Calculated properties

Compound	Case	Method	Remark	Density of states within about 0.4 eV of the Fermi level [states/eV per atom]
D03 Fe3Ga	Pt substitutional on Fe (next to 4 Fe and 4 Ga), 1 in every 24 substituted	r2SCAN+rVV10	doubtful: the average over energy may be far from the value at the Fermi level itself, and can even change the other way	0.677